PBE0-D3(BJ)//ωB97X-D3(BJ) run on gas-phase dissociative ionization e⁻ + Mo(OMe)4 → Mo(OMe)3 + OCH3⁺ (rearranged) + 2 e⁻ (remark: not checked against measurements; a ground state's spin is unsure) finished: minimum energy thermochemically required for the reaction at 0 K = 10.29 eV
PBE0-D3(BJ)//ωB97X-D3(BJ) run on F⁻ + GaCl2⁺ ion-pair channel of gas-phase GaFCl2 under electron impact (remark: not checked against measurements) finished: minimum energy thermochemically required for the reaction at 0 K = 9.95 eV
CCSD(T)//ωB97X-D3(BJ) run on F-atom loss on electron ionization of gaseous WHF (products: WH⁺ + F + 2 e⁻) (remark: not checked against measurements) finished: minimum energy thermochemically required for the reaction at 0 K = 13.57 eV
PBE0-D3(BJ)//ωB97X-D3(BJ) run on the gas-phase dissociative electron attachment e⁻ + CrF4 → CrF3 + F⁻ (remark: not checked against measurements) finished: minimum energy thermochemically required for the reaction at 0 K = 0.45 eV
CCSD(T)//ωB97X-D3(BJ) run on gas-phase dissociative ionization e⁻ + TaO(OMe) → Ta(OMe)⁺ + O + 2 e⁻ (remark: not checked against measurements; a large triples correction; a ground state's spin is unsure) finished: minimum energy thermochemically required for the reaction at 0 K = 14.84 eV
ωB97M-V//ωB97X-D3(BJ) run on gas-phase dissociative electron attachment e⁻ + SiH2(NHtBu)2 → SiH2(NHtBu) + NHtBu⁻ (remark: not checked against measurements) finished: minimum energy thermochemically required for the reaction at 0 K = 3.63 eV
B2GP-PLYP-D3(BJ)//ωB97X-D3(BJ) run on gas-phase ion-pair formation e⁻ + Si(O)Me2 → SiMe2⁺ + O⁻ + e⁻ (remark: not checked against measurements) finished: minimum energy thermochemically required for the reaction at 0 K = 12.87 eV
CCSD(T)//ωB97X-D3(BJ) run on Cl⁻ + GeF2⁺ ion-pair channel of gas-phase GeF2Cl under electron impact (remark: not checked against measurements) finished: minimum energy thermochemically required for the reaction at 0 K = 9.64 eV
ωB97M-V//ωB97X-D3(BJ) run on gas-phase dissociative electron attachment e⁻ + InMe(SH) → InMe⁻ + SH (remark: not checked against measurements) finished: minimum energy thermochemically required for the reaction at 0 K = 1.73 eV
r²SCAN-D4//ωB97X-D3(BJ) run on gas-phase ion-pair formation e⁻ + AlH2(OiPr) → AlH(OiPr)⁺ + H⁻ + e⁻ (remark: not checked against measurements) finished: minimum energy thermochemically required for the reaction at 0 K = 9.55 eV
B2GP-PLYP-D3(BJ)//ωB97X-D3(BJ) run on gas-phase EI fragmentation pathway GaCl2(NC4H8) + e⁻ → [GaCl2]⁺ + NC4H8 + 2e⁻, ligand: pyrrolidino (remark: not checked against measurements) finished: minimum energy thermochemically required for the reaction at 0 K = 11.31 eV
ωB97M-V//ωB97X-D3(BJ) run on gas-phase ion-pair formation e⁻ + FeCpEt(CO) → FeCpEt⁻ + CO⁺ + e⁻ (remark: not checked against measurements; the double hybrid and the other functionals disagree; a ground state's spin is unsure) finished: minimum energy thermochemically required for the reaction at 0 K = 14.14 eV
B2GP-PLYP-D3(BJ)//ωB97X-D3(BJ) run on gas-phase dissociative ionization e⁻ + GaMe(PH3) → Ga(PH3)⁺ + CH3 + 2 e⁻ (remark: not checked against measurements) finished: minimum energy thermochemically required for the reaction at 0 K = 7.82 eV
ωB97M-V//ωB97X-D3(BJ) run on gas-phase ion-pair formation e⁻ + BMe2(OAc) → BMe2⁺ + OAc⁻ + e⁻ (remark: not checked against measurements) finished: minimum energy thermochemically required for the reaction at 0 K = 8.47 eV
PBE0-D3(BJ)//ωB97X-D3(BJ) run on the gas-phase ion-pair formation e⁻ + TaF5(NHMe2) → TaF5⁻ + HNMe2⁺ + e⁻ (remark: not checked against measurements) finished: minimum energy thermochemically required for the reaction at 0 K = 8.37 eV
ωB97M-V//ωB97X-D3(BJ) run on Ru(CO)3⁻/Ru(CO)3(thf) DEA channel (gas phase, intact THF as the neutral fragment), thf: tetrahydrofuran (remark: not checked against measurements) finished: minimum energy thermochemically required for the reaction at 0 K = -0.36 eV
B2GP-PLYP-D3(BJ)//ωB97X-D3(BJ) run on the gas-phase dissociative ionization e⁻ + Ir(O)H2 → Ir(O)H + H⁺ + 2 e⁻ (remark: not checked against measurements) finished: minimum energy thermochemically required for the reaction at 0 K = 16.42 eV
CCSD(T)//ωB97X-D3(BJ) run on electron-induced dipolar dissociation of gaseous MoH6 into H⁻ and rearranged MoH5⁺ (remark: not checked against measurements) finished: minimum energy thermochemically required for the reaction at 0 K = 9.42 eV
PBE0-D3(BJ)//ωB97X-D3(BJ) run on the gas-phase dissociative ionization e⁻ + Si(NMe2)(OMe)3 → Si(NMe2)(OMe)2 + OCH3⁺ (rearranged) + 2 e⁻ (remark: not checked against measurements) finished: minimum energy thermochemically required for the reaction at 0 K = 12.31 eV
B2GP-PLYP-D3(BJ)//ωB97X-D3(BJ) run on gas-phase ion-pair formation e⁻ + HMe-amd → CH3NC(CH3)NH⁺ (rearranged) + CH3⁻ + e⁻, parent molecule: N,N'-dimethylacetamidine (remark: not checked against measurements) finished: minimum energy thermochemically required for the reaction at 0 K = 9.55 eV
PBE0-D3(BJ)//ωB97X-D3(BJ) run on gas-phase ion-pair formation e⁻ + nPr → C2H4⁺ + CH3⁻ + e⁻, parent molecule: propyl radical (remark: not checked against measurements) finished: minimum energy thermochemically required for the reaction at 0 K = 11.46 eV
PBE0-D3(BJ)//ωB97X-D3(BJ) run on ion-pair process e⁻ + GaH2(NiPr2)(g) → GaH2⁻(g) + NiPr2⁺(g, rearranged) + e⁻ (remark: not checked against measurements) finished: minimum energy thermochemically required for the reaction at 0 K = 7.28 eV
r²SCAN-D4//ωB97X-D3(BJ) run on O-loss channel forming CrCl3⁻ in DEA to gaseous CrOCl3 (remark: not checked against measurements) finished: minimum energy thermochemically required for the reaction at 0 K = 1.41 eV
PBE0-D3(BJ)//ωB97X-D3(BJ) run on gas-phase ion-pair formation e⁻ + Nb(OMe)2 → Nb(OMe)⁺ + OCH3⁻ + e⁻ (remark: not checked against measurements) finished: minimum energy thermochemically required for the reaction at 0 K = 9.79 eV